Simulation summary

one Ru atom on free-standing graphene with a six-atom hole (one ring) whose 6 rim atoms are replaced by N, where it lands / r²SCAN+rVV10 (remark: the spin state depends on the k-mesh) / Hirshfeld moment of Ru 3.10 μB / net spin moment 3.97 μB
one Ru atom on a free-standing trigonal-prismatic (1H) WS₂ monolayer with two adjacent S top-bottom pairs missing, at the saddle point for penetration through the sheet / r²SCAN+rVV10 (remark: the spin state depends on the k-mesh) / Hirshfeld moment of Ru 0.52 μB / net spin moment 0 μB